DFT results

IrRu2 (Immm), (1 0 0) face, 5.4 Å thick layer by GGA-PBE → E_vac − EF 4.8 eV
ordered ScAl0.5Ga0.5O3 (R3) by GGA-PBEsol → electron effective mass m* 2.51 m_e